Calculated properties

Crystal & Symmetry & Case & Method & Remark & Result \\
\hline
alpha-Al2O3 & R-3c & interstitial Ir, charge +2, spin 1/2, about Ci symmetry, nucleus: Al with 6 O at 1.78 to 2.15 Å, 2.29 Å from the atom with the most spin, mean of 2 alike & PBEsol on HSE06 geometries & the isotropic part lacks core polarization & isotropic ²⁷Al hyperfine coupling a -6.31 MHz; axial ²⁷Al hyperfine coupling b (A∥ = a + 2b) 0.89 MHz \\
amorphous Ga-Zn oxide (Ga:Zn = 2:1) & - & Zn atom (bonded to 4 O at 1.86 to 2.04 Å), defect-free, quenched sample 6 & HSE06 on r2SCAN geometries & such values missed their lab check; a learned potential made the glass & quadrupole coupling C_Q of ⁶⁷Zn 23.7 MHz \\
HfZrO4 & Pc & Al_Hf–F_O complex, polar orthorhombic phase, Hf and Zr in alternate (001) planes, charge -1, spin 1/2, on the O site with 2 Hf and 1 Zr at a mean 2.11 Å, about C1 symmetry, nucleus: F with 1 Al at 1.93 Å, 1 Hf at 2.40 Å and 1 Zr at 2.56 Å, part of the defect, 2.56 Å from the atom with the most spin & DFT-HSE06 & in a test radical the isotropic part was over 25% off the all-electron value & principal ¹⁹F hyperfine value (smallest in size) 50.5 MHz; principal ¹⁹F hyperfine value (middle in size) 51.6 MHz; principal ¹⁹F hyperfine value (largest in size) 65.7 MHz; core-polarization part of the isotropic ¹⁹F hyperfine coupling -0.94 MHz \\
H/Mo3Si(110) (adatom, Si-terminated surface, preadsorbed F at 14.8 nm⁻²) & - & A = 1.35 nm² & r2SCAN+rVV10//rev-vdW-DF2 & the same calculation in rev-vdW-DF2 missed its lab check on clean surfaces; the surface itself rearranges; the layer rearranges into a lower form than its reference; may include a further rebuilding of the surface & formation energy (against H2(g)) -0.33 eV; change in adsorption energy from the clean surface (positive if weaker) -0.19 eV \\
β-Ga2O3(010) with no adsorbed species & - & band of the Mo-O stretch of O bonded to Mo (one mode per cell) at the reacting site after the step MoO2Cl2 → MoO2Cl* + Cl*, simulation cell of 1.4 nm² & DFT-PBEsol & not checked against measurements; other bonds also changed, which the equation doesn't show; the product may have lower forms; rough, from few k-points & infrared intensity (per cell, summed over both in-plane directions) 25 km/mol \\
reaction WH2Cp2(g) + 4 CH3CH2OH(g) → W(s) + 4 CH3CHO(g) + 5 C2H4(g) & - & - & ωB97M-V with measured sublimation enthalpies & this method missed its lab check & reaction enthalpy at 298 K 2.59 eV \\
Ni3Si & Pm-3m & point defect Os_i & DFT-r2SCAN & not checked against measurements; it pushes an atom of Ni off its site & solution energy (against bulk Os) 4.87 eV \\
c-Si & - & Sn_Si–Ni_i complex, spin state with total moment 1 μB for defect charge +1 and 0 μB for defect charge 0 & DFT-r2SCAN & the pair isn't bound at some charges; one charge would lose its carrier to a band; depends on the cell's size; such values missed their lab check & relaxation energy (charge +1, from the geometry of charge 0) 0.04 eV; Huang Rhys factor (charge +1, from the geometry of charge 0) 3.1; effective phonon energy (charge +1, along the +1/0 configuration coordinate) 12 meV; relaxation energy (charge 0, from the geometry of charge +1) 0.05 eV; Huang Rhys factor (charge 0, from the geometry of charge +1) 3.7; effective phonon energy (charge 0, along the +1/0 configuration coordinate) 13 meV \\
bare Ge(100), with buckled dimers (p(2×2)) & - & N atom (bonded to H, N and C) of intact adsorbed benzotriazole, coverage 0.78 per nm² & PBEsol ΔSCF on r2SCAN+rVV10 geometries & its lab check passed, but had no case like this; less sure, as electrons probably drifted into a level that the hole pulls down & core-level N 1s binding energy (from the vacuum level of the adsorbate-free surface, calibrated to one measured line) 406.36 eV \\
gas-phase formation of Si(CH3)3(SCH3) and H2 from SiH(CH3)3 and CH3SH by protonolysis & - & - & transition-state theory with Eckart tunneling on ωB97M-V//ωB97X-D3(BJ) & this method missed its lab check on rates & log10 of the rate constant in cm³ molecule⁻¹ s⁻¹ (100 °C, high-pressure limit) -40.3; log10 of the rate constant in cm³ molecule⁻¹ s⁻¹ (200 °C, high-pressure limit) -34.8; log10 of the rate constant in cm³ molecule⁻¹ s⁻¹ (300 °C, high-pressure limit) -31.2; log10 of the rate constant in cm³ molecule⁻¹ s⁻¹ (400 °C, high-pressure limit) -28.6 \\
α-cristobalite SiO2(101) with 4.9 single silanols per nm² & - & band of the Zn-C stretch of CH2 bonded to C and Zn (one mode per cell) at the reacting site after the step O-SiMe3* + ZnEt2 → O-ZnEt* + SiMe3Et (earlier: SiMe3(NMe2) binds at O-H and loses NMe2 as HNMe2), 1.6 nm² cell & rev-vdW-DF2 & the product may have lower forms & mean length of the stretching bonds 1.935 Å \\
a-InGaZnO (In:Ga:Zn = 10:1:1) & - & O atom (bonded to 3 In and 1 Zn at 1.95 to 2.56 Å), no defects, quench #7 & DFT-r2SCAN & such values missed their lab check; a learned potential made the glass & quadrupole coupling C_Q of ¹⁷O 2.10 MHz; field-gradient asymmetry η 0.15 \\
carbon substituting for oxygen together with added hydrogen near the amorphous HfO2/amorphous InGaZnO4 interface & - & 3.1 Å into the a-InGaZnO4 from interface 1 & TASK & one site in one model; a metastable level in HSE06; the glass itself may hold the carrier; the passivant doesn't stay bonded at the defect; includes a wider rearrangement of the stack; its depth differs with its charge; the same calculation in HSE06 missed its lab check & transition level above valence band of amorphous InGaZnO4 (+4/+3) 1.87 eV; transition level above valence band of amorphous InGaZnO4 (0/-1) 1.79 eV \\
SiC & F-43m & P substituting for C at the C core of a 30° Shockley partial, Burgers vector 1/6⟨112⟩, line along ⟨110⟩, glide plane (111), core structure: glide set, with its core atoms paired along the line, one defect per 12.3 Å of line & dielectric-dependent r2SCAN hybrid on r2SCAN geometries & the same calculation in r2SCAN missed its lab check in Si & binding energy to the dislocation (positive if they attract, charge +1) 1.27 eV \\
a-AlN & - & reaction Al-N + CH3OH → Al-OCH3 + H-N of one molecule with one Al-N bond, bond selected as typical, Al–N distance 1.87 Å, first shell of 4 N for the attacked Al and 3 Al for the leaving N, Al–N–Al angles involving the bond 110°, 114° & r2SCAN+rVV10 & this method missed its lab check on reaction energies; a learned potential made the glass; other bonds change too; the search is unsure in glasses with a metal; the molecule splits at another bond first; the attacked bond doesn't fully break & reaction energy (from the free gas and the empty glass, negative if favourable) 4.10 eV \\
gas-phase dissociative ionization e⁻ + IrCp(NCMe) → Ir(NCMe) + Cp⁺ + 2 e⁻ & - & NCMe: acetonitrile & B2GP-PLYP-D3(BJ)//ωB97X-D3(BJ) & not checked against measurements & thermochemical threshold energy at 0 K 13.18 eV \\